Calculated properties

Q: What does r²SCAN give for trigonal ordered Hf₀.₅Ti₀.₅NbCN (P3m1, trigonal) (+1% uniaxial strain along [11-20])?
A: The calculated E_gap is 0.00 eV.

Task: estimate the HSE06@PBE result for monoclinic ordered WS₁.₂₅Se₀.₇₅ (Pm, monoclinic) (+1% biaxial strain in the (001) plane).
Answer: calculated E_gap 1.28 eV

Task: estimate the HSE06 result for orthorhombic ordered Na₀.₅Li₀.₅SbSe₂ (Pmm2, orthorhombic) (+2% uniaxial strain along [001], other dimensions held).
Answer: calculated E_gap 0.49 eV

Task: estimate the AM05 result for alpha-ZrSi (+1.5% biaxial strain in the (010) plane).
Answer: calculated E_gap 0.00 eV
Experiment gives unstrained ZrSi (B27, Pnma) a band gap of 0 eV (metallic, no gap).

Task: estimate the HSE06@PBE result for wurtzite ZnO (+1.5% biaxial strain in the (11-20) plane).
Answer: calculated E_gap 2.34 eV
Experiment gives unstrained ZnO (P63mc) a band gap of 3.2 eV (300 K).

Task: estimate the PBE0@PBE result for a two-dimensional (2D) nanosheet of BN.
Answer: calculated E_gap 6.32 eV

Q: What does LDA give for In4Ga2Sb3As3 (Cm)?
A: The calculated E_gap is 0.00 eV.

Task: estimate the r²SCAN result for SnMoSe4 (P-6m2).
Answer: calculated E_gap 0.00 eV

Q: What does LDA give for trigonal ordered W₀.₅Mo₀.₅N (P3m1, trigonal) (-1% biaxial strain in the (10-10) plane)?
A: The calculated E_gap is 0.00 eV.

Task: estimate the GGA-PBEsol result for trigonal TaRu₂Co₃ (P3m1, trigonal).
Answer: calculated E_gap 0.00 eV

Q: What does GW (G0W0@PBE) give for monoclinic Sn₃PtS₆Se₂ (Cm, monoclinic)?
A: The calculated E_gap is 1.27 eV.

Q: What does LDA give for ZnScAlSe4 (R3m) (at 4 GPa)?
A: The calculated E_gap is 0.63 eV.

Task: estimate the GW (G0W0@PBE) result for trigonal Al₃PAsSb (P3m1, trigonal) (+1% uniaxial strain along [11-20]).
Answer: calculated E_gap 1.04 eV

Q: What does mBJ give for trigonal PbZnS₂ (P3m1, trigonal) (on the lattice of PbCdS2)?
A: The calculated E_gap is 2.09 eV.

Task: estimate the GGA-PBE result for trigonal Hg₂BiI (P3m1, trigonal).
Answer: calculated E_gap 0.00 eV

Q: What does HSE06@PBE give for orthorhombic Sb₂SSeI₂ (Pmn2₁, orthorhombic) (+1.8% shear strain between [100] and [001])?
A: The calculated E_gap is 2.10 eV.